cubic copper(I) tetracyanoborate (space group P-43m), Al_{N}, on 1 of 16 sublattice sites; r²SCAN; total spin moment per cell 2 μ_B; maximum site-projected spin moment 0.781 μ_B
AsO2, Br substituting for O (site 1 of 3) in a sheet, 1 in 16; LDA; total spin moment per cell 1 μ_B; maximum site-projected spin moment 0.315 μ_B